First-principles data

## rutile (titanium dioxide)
HSE06 results
calculated E_gap: 3.4 eV
measured: band gap = 3.0 eV (rutile, direct)

## SrCd7Zn8Te12Se4 in P1
HSEsol results
calculated E_gap: 1.7 eV

## Tl2ZnSnS4 in I-42m
DD-r2SCANH with spin-orbit coupling results
calculated E_gap: 1.5 eV

## Hf8Si(CN2)3N10 in P-3m1, start: r²SCAN
GW (G₀W₀@r2SCAN) results
calculated E_gap: 2.6 eV

## Bi12MnIn3O28 in P1
r2SCANh results
calculated E_gap: 1.0 eV

## Heusler ScNi2Al
r2SCAN results
calculated E_gap: 0.0 eV

## CsAuSnSe3 in C2/m
HSE06 results
calculated E_gap: 1.9 eV

## Bi2Mg4O9 in P-3c1
r2SCANh results
calculated E_gap: 2.8 eV